First-principles data

[HSE] rhombohedral Rb₂FeSe₂O₆ in R-3m (remark: doubtful): calculated maximum gap around the Fermi energy = 3.918 eV